First-principles data

Crystal & System & Functional & Remark & C_Q (e²qQ/h) of ¹⁷O [MHz] & EFG tensor asymmetry \\
\hline
reduced-density amorphous InGaZnO₄ (ρ = 5.53 g cm⁻³) & O atom (bonded to 4 In; 3.56 Å from the defect) at interstitial H (charge -1; as a hydroxyl; nearest metals Zn at 2.4 Å, Ga at 2.4 Å, Ga at 2.5 Å, Ga at 2.6 Å and In at 2.7 Å) & r²SCAN & such values missed their lab check; a learned potential made the glass; metals trap two of the electrons, and in HSE06 such forms are almost never as stable as charge +1; includes a lasting rearrangement of the glass & -1.48 & 0.62 \\